Computed values

florenskyite (TiFeP), (210) surface plane by r2SCAN → adsorption energy of H by r2SCAN -0.83 eV, adsorption energy of N by r2SCAN -0.89 eV, adsorption energy of H less that of N by r2SCAN 0.06 eV
sulvanite-type copper niobium selenide by r2SCAN+rVV10 → elongation of the equilibrium shape 1, flatness of the equilibrium shape 1, mean surface energy of the equilibrium shape 0.648 J/m², formation energy of a 5 nm particle -0.456 eV per atom
In₂Se₂S in I4₁md, #109, (110) surface plane by r2SCAN (remark: on (110), next to In and Se) → barrier to splitting gaseous H2 in r2SCAN 0.968 eV, energy of H2's fragments side by side in r2SCAN 0.15 eV, transition-state energy for splitting H2 in r2SCAN 0.97 eV
Zr2AgCd in P4mm by r2SCAN → magnetic moment 0.00 μB/atom
Gd₂Os in Fm3̄m, #225 by r2SCAN+rVV10 → calculated band gap 0.00 eV
SrMn2F6 in P-31m by r2SCAN+U → density 3.76 g/cm³, energy above competing phases 37 meV/atom
Mg2SnGeN4 in Pmn21, (120) surface by r2SCAN → surface energy 1.69 J/m2
Y₂GaSbO₇ in Imma, #74, (011) surface plane by r2SCAN (remark: may be polar) → surface energy 1.34 J/m2
Ag₈Cd₁₅Al₈SnS₃₂ in I4̄, #82 by r2SCANh → volume 23.4 Å³/atom
Y₃Ru₂Hg in P4/mmm, #123 by r2SCAN → magnetic moment 0.00 μB/atom
Ba₂Y₂O₅ in C2/m, #12, sodium on the yttrium site (Na_Y) by the study of a defect (r2SCAN, against HSE06's band edges, with one trapped carrier's self-interaction removed) → defect's formation energy in mid-gap, under the growth that favours it 0.00 eV
double perovskite NaLa₂TaO₆, (011) surface plane by r2SCAN → adsorption energy of CO on a metal or metalloid ion -0.37 eV